Formula; Functional; Remark; Result
P-6m2 NbN(10-10) on P-3m1 Ta2C(01-11); r²SCAN+rVV10; -; "work of separation 3.62 J m⁻²; shortest interatomic distance across the interface 2.04 Å; V_CPD 0.926 eV"
hexagonal Pt2B(0001)/t-ZrO2(001); r²SCAN+rVV10; this method failed a lab check: work of separation; work of separation 1.50 J m⁻²
face-centered cubic Pt(111)/CsCl-type HoRh(111); r²SCAN+rVV10; -; "work of separation 4.06 J m⁻²; shortest interatomic distance across the interface 2.68 Å; V_CPD 1.87 eV"
Ni(001)/Ta-terminated tungsten carbide-type TaN(10−12); r²SCAN+rVV10; -; "work of separation 4.70 J m⁻²; metal–substrate work of adhesion Wa (not exceeding 2σ_metal) 4.70 J m⁻²; contact angle (CA) 52.1 degrees; metal–substrate distance 1.08 Å"